DFT results

At the TPSS level, Al3Hf8Ge (P422, #89) (remark: doubtful: it includes the strain energy of another functional's geometry) shows a mixing enthalpy with respect to I4/mcm Hf2Ge and I4/mcm Hf2Al of -9.092 meV/atom.